Simulation summary

Within r2SCAN + T-matrix and Boltzmann transport, a hafnium substitutional on gallium in gallium antimonide (charge state +1, free-carrier scattering neglected, defect concentration 1 × 10²⁰ cm⁻³, T = 300 K, RTA) (remark: this method missed its lab check on dopants that give free carriers; the defect's scattering is probably a little low) is found to have a phonon frequency (below which 50% of the heat is carried) of 1.0 THz and a phonon mean free path (below which 50% of the heat is carried) of 180 nm.
An arsenic substitutional on selenium in zinc selenide (charge state -1, free-carrier scattering neglected, defect concentration 1 × 10²⁰ cm⁻³, T = 300 K, RTA) was studied in r2SCAN + T-matrix and Boltzmann transport (remark: this method missed its lab check on dopants that give free carriers; the defect's scattering is probably a little low; the change in the bonds probably reaches beyond the atoms calculated), where its phonon frequency (below which 50% of the heat is carried) equals 1.4 THz and its phonon mean free path (below which 50% of the heat is carried) equals 120 nm.
Substitutional tellurium in silicon (neutral defects, 1 × 10²⁰ cm⁻³, 300 K, RTA) was studied in PBEsol (partly with r2SCAN force constants) + T-matrix and Boltzmann transport (remark: the same calculation in r2SCAN missed its lab check; rough, as its electronic state depends on the k-points; sensitive to a small gap between the defect's levels), where its phonon frequency (below which 50% of the heat is carried) equals 1.3 THz and its phonon mean free path (below which 50% of the heat is carried) equals 720 nm.
Interstitial nickel in gallium nitride (neutral defects, 1 × 10²⁰ cm⁻³, 300 K, RTA) was studied in PBEsol (partly with r2SCAN force constants) + T-matrix and Boltzmann transport (remark: the same calculation in r2SCAN missed its lab check; rough, as an atom is too loosely held to be harmonic), where its phonon frequency (below which 50% of the heat is carried) equals 3.7 THz and its phonon mean free path (below which 50% of the heat is carried) equals 110 nm.
Within HSE06 (partly with r2SCAN force constants) + T-matrix and Boltzmann transport, Cd on In's site in zinc-blende InAs (F-43m) (charge -1, no free-carrier scattering, 1e20 defects/cm³, 300 K, relaxation-time approximation) (remark: the same calculation in r2SCAN missed its lab check on dopants that give free carriers; the defect's scattering is probably a little low) is found to have a phonon frequency (below which 50% of the heat is carried) of 1.1 THz and a phonon mean free path (below which 50% of the heat is carried) of 460 nm.
Interstitial chlorine in gallium arsenide (charge state +1, free-carrier scattering neglected, defect concentration 1 × 10²⁰ cm⁻³, T = 300 K, RTA) was studied in HSE06 (partly with r2SCAN force constants) + T-matrix and Boltzmann transport (remark: the same calculation in r2SCAN missed its lab check on dopants that give free carriers; the defect's scattering is probably a little low; from a small supercell, whose images affect the defect strongly; rough, as an atom is too loosely held to be harmonic), where its phonon frequency (below which 50% of the heat is carried) equals 1.6 THz and its phonon mean free path (below which 50% of the heat is carried) equals 110 nm.
Within HSE06 (partly with r2SCAN force constants) + T-matrix and Boltzmann transport, a molybdenum substitutional on silicon in 4H-silicon carbide (P63mc) (4H polytype, quasi-cubic (k) Si site, charge state +1, 1 unpaired electron, no free-carrier scattering, 1×10²⁰ cm⁻³, 300 K, RTA) (remark: the same calculation in r2SCAN missed its lab check on dopants that give free carriers; the defect's scattering is probably a little low; leaves out scattering by the defect's spin or reorientation; rough, as its electronic state depends on the k-points; the force constants are rough) is found to have a phonon frequency (below which 50% of the heat is carried) of 2.4 THz and a phonon mean free path (below which 50% of the heat is carried) of 1600 nm.
Within HSE06 (partly with r2SCAN force constants) + T-matrix and Boltzmann transport, a phosphorus substitutional on tellurium in zinc telluride (charge state -1, free-carrier scattering neglected, defect concentration 1 × 10²⁰ cm⁻³, T = 300 K, RTA) (remark: the same calculation in r2SCAN missed its lab check on dopants that give free carriers; the defect's scattering is probably a little low) is found to have a phonon frequency (below which 50% of the heat is carried) of 0.92 THz and a phonon mean free path (below which 50% of the heat is carried) of 420 nm.
Pt on Al's site in α-Al2O3 (R-3c) (charge -3, Pt relaxed off the site, no free-carrier scattering, 1e20 defects/cm³, 300 K, relaxation-time approximation) was studied in PBEsol (partly with r2SCAN force constants) + T-matrix and Boltzmann transport (remark: the same calculation in r2SCAN missed its lab check on dopants that give free carriers; the defect's scattering is probably a little low; may not be converged in the phonon mesh), where its phonon frequency (below which 50% of the heat is carried) equals 5.2 THz and its phonon mean free path (below which 50% of the heat is carried) equals 19 nm.
A platinum substitutional on indium in bixbyite indium oxide (indium site with S6 site symmetry, charge +2, 1 unpaired electron, no scattering by free carriers, 1e20 defects per cm³, 300 K, RTA) was studied in HSE06 (partly with r2SCAN force constants) + T-matrix and Boltzmann transport (remark: the same calculation in r2SCAN missed its lab check on dopants that give free carriers; the defect's scattering is probably a little low; leaves out scattering by the defect's spin or reorientation), where its phonon frequency (below which 50% of the heat is carried) equals 1.4 THz and its phonon mean free path (below which 50% of the heat is carried) equals 120 nm.
Within PBEsol (partly with r2SCAN force constants) + T-matrix and Boltzmann transport, substitutional bismuth in diamond (carbon) (1 × 10²⁰ cm⁻³ neutral defects, each with 1 unpaired spin, at 300 K within the RTA) (remark: the same calculation in r2SCAN missed its lab check; leaves out scattering by the defect's spin or reorientation; from a small supercell, whose images affect the defect strongly) is found to have a phonon frequency (below which 50% of the heat is carried) of 13 THz and a phonon mean free path (below which 50% of the heat is carried) of 98 nm.
A lanthanum substitutional on beryllium in α-beryllium oxide (charge state +1, free-carrier scattering neglected, defect concentration 1 × 10²⁰ cm⁻³, T = 300 K, RTA) was studied in PBEsol (partly with r2SCAN force constants) + T-matrix and Boltzmann transport (remark: the same calculation in r2SCAN missed its lab check on dopants that give free carriers; the defect's scattering is probably a little low), where its phonon frequency (below which 50% of the heat is carried) equals 9.9 THz and its phonon mean free path (below which 50% of the heat is carried) equals 32 nm.
As on Si's site in β-Si3N4 (P63/m) (charge -3, As relaxed off the site, like an interstitial beside a vacancy, no free-carrier scattering, 1e20 defects/cm³, 300 K, relaxation-time approximation) was studied in r2SCAN + T-matrix and Boltzmann transport (remark: this method missed its lab check on dopants that give free carriers; the defect's scattering is probably a little low; this method makes the pure crystal's conductivity far too high), where its phonon frequency (below which 50% of the heat is carried) equals 2.5 THz and its phonon mean free path (below which 50% of the heat is carried) equals 390 nm.
A strontium substitutional on indium in indium gallium zinc oxide (R3m) (ordered model, q = -1, n_def = 1×10²⁰ cm⁻³, T = 300 K, BTE-RTA without phonon-carrier scattering) was studied in PBEsol (partly with r2SCAN force constants) + T-matrix and Boltzmann transport (remark: the same calculation in r2SCAN missed its lab check on dopants that give free carriers; the defect's scattering is probably a little low; the real, disordered material conducts heat much less well), where its phonon frequency (below which 50% of the heat is carried) equals 1.6 THz and its phonon mean free path (below which 50% of the heat is carried) equals 170 nm.
Re on Mg's site in MgO (Fm-3m) (charge -1, no free-carrier scattering, 1e20 defects/cm³, 300 K, relaxation-time approximation) was studied in PBEsol (partly with r2SCAN force constants) + T-matrix and Boltzmann transport (remark: the same calculation in r2SCAN missed its lab check on dopants that give free carriers; the defect's scattering is probably a little low), where its phonon frequency (below which 50% of the heat is carried) equals 7.0 THz and its phonon mean free path (below which 50% of the heat is carried) equals 15 nm.
Within PBEsol (partly with r2SCAN force constants) + T-matrix and Boltzmann transport, interstitial magnesium in m-hafnium oxide (charge state +2, free-carrier scattering neglected, defect concentration 1 × 10²⁰ cm⁻³, T = 300 K, RTA) (remark: the same calculation in r2SCAN missed its lab check on dopants that give free carriers; the defect's scattering is probably a little low; the host's anharmonic force constants fit less well than usual) is found to have a phonon frequency (below which 50% of the heat is carried) of 2.0 THz and a phonon mean free path (below which 50% of the heat is carried) of 42 nm.
Within HSE06 (partly with r2SCAN force constants) + T-matrix and Boltzmann transport, a sodium substitutional on silicon in zinc blende GeSi (ordered model, charge 0, 1 unpaired electron, Nd = 1·10²⁰ cm⁻³, T = 300 K, relaxation-time approx.) (remark: the same calculation in r2SCAN missed its lab check; leaves out scattering by the defect's spin or reorientation; may not be converged in the phonon mesh; the change in the bonds probably reaches beyond the atoms calculated; rough, as its spin state depends on the k-points; the real, disordered material conducts heat much less well; rough, as an atom is too loosely held to be harmonic) is found to have a phonon frequency (below which 50% of the heat is carried) of 2.0 THz and a phonon mean free path (below which 50% of the heat is carried) of 140 nm.
Rh on Ga's site in β-Ga2O3 (C2/m) (octahedral Ga site, neutral, 1e20 defects/cm³, 300 K, relaxation-time approximation) was studied in HSE06 (partly with r2SCAN force constants) + T-matrix and Boltzmann transport (remark: the same calculation in r2SCAN missed its lab check), where its phonon frequency (below which 50% of the heat is carried) equals 2.2 THz and its phonon mean free path (below which 50% of the heat is carried) equals 76 nm.
A cobalt substitutional on tin in rutile tin dioxide (P42/mnm) (1 × 10²⁰ cm⁻³ neutral defects, each with 1 unpaired spin, at 300 K within the RTA) was studied in HSE06 (partly with r2SCAN force constants) + T-matrix and Boltzmann transport (remark: the same calculation in r2SCAN missed its lab check; leaves out scattering by the defect's spin or reorientation), where its phonon frequency (below which 50% of the heat is carried) equals 2.7 THz and its phonon mean free path (below which 50% of the heat is carried) equals 90 nm.
An arsenic substitutional on oxygen in monoclinic zirconia (P21/c) (3-fold O site, q = +5, relaxed to an off-site As_i–V_O-like geometry, no phonon–carrier scattering, defect density 1e20 cm⁻³, BTE-RTA at 300 K) was studied in PBEsol (partly with r2SCAN force constants) + T-matrix and Boltzmann transport (remark: the same calculation in r2SCAN missed its lab check on dopants that give free carriers; the defect's scattering is probably a little low; the host's anharmonic force constants fit less well than usual), where its phonon frequency (below which 50% of the heat is carried) equals 2.6 THz and its phonon mean free path (below which 50% of the heat is carried) equals 14 nm.
Within HSE06 (partly with r2SCAN force constants) + T-matrix and Boltzmann transport, interstitial phosphorus in aluminum arsenide (charge state -1, free-carrier scattering neglected, defect concentration 1 × 10²⁰ cm⁻³, T = 300 K, RTA) (remark: the same calculation in r2SCAN missed its lab check on dopants that give free carriers; the defect's scattering is probably a little low; from a small supercell, whose images affect the defect strongly) is found to have a phonon frequency (below which 50% of the heat is carried) of 1.6 THz and a phonon mean free path (below which 50% of the heat is carried) of 140 nm.
Within PBEsol (partly with r2SCAN force constants) + T-matrix and Boltzmann transport, substitutional iodine in germanium (charge state +1, free-carrier scattering neglected, defect concentration 1 × 10²⁰ cm⁻³, T = 300 K, RTA) (remark: the same calculation in r2SCAN missed its lab check on dopants that give free carriers; rough, as its electronic state depends on the k-points; the host's gap nearly or wholly closes in this functional; the force constants are rough) is found to have a phonon frequency (below which 50% of the heat is carried) of 0.81 THz and a phonon mean free path (below which 50% of the heat is carried) of 770 nm.
A chromium substitutional on boron in zinc blende boron phosphide (charge state -1, free-carrier scattering neglected, defect concentration 1 × 10²⁰ cm⁻³, T = 300 K, RTA) was studied in r2SCAN + T-matrix and Boltzmann transport (remark: this method missed its lab check on dopants that give free carriers), where its phonon frequency (below which 50% of the heat is carried) equals 3.3 THz and its phonon mean free path (below which 50% of the heat is carried) equals 640 nm.